Calculated properties

According to HSE06 hybrid DFT, substitutional N at the O site in amorphous InGaZnO4 (site-averaged value) (remark: a learned potential made the glass; not checked against measurements, and a related check on crystals missed; the RPA puts such levels lower in energy) has an E_CBM - E(+1/-1) of 0.93 eV.